Simulation summary

Task: estimate the DFT (PBE) result for ordered Zn$_{0.25}$Cd$_{0.75}$Te in P$\bar{4}$3m (ε_[110] = -1.2%, uniaxial).
Answer: V/N 34.8 Å3/atom

Task: estimate the GFN1-xTB (tight binding) result for ordered Si$_{0.5}$Ge$_{0.5}$ in Ama2 ([001]–[010] shear strain: +3%).
Answer: E(ε) − E(0) 3.144 meV per atom and σ$_{shear}$ 1.450 GPa